## low-cristobalite SiO2 (101) facet terminated by single silanols at 4.9/nm², O atom (bonded to O and Si of the surface) of reacted atomic O (turned into HO2 (with OH from the slab, on Si)), adsorption density 0.61 nm⁻²
HSE06 ΔSCF on r²SCAN+rVV10 geometries results
remark: its lab check passed, but had no case like this; other products may be lower; less sure, as electrons probably drifted into a level that the hole pulls down
EB(O 1s) (adsorbate-free surface E_vac = 0, calibrated to one experimental line): 539.31 eV
EB(O 1s) − EB(substrate O 1s): 1.36 eV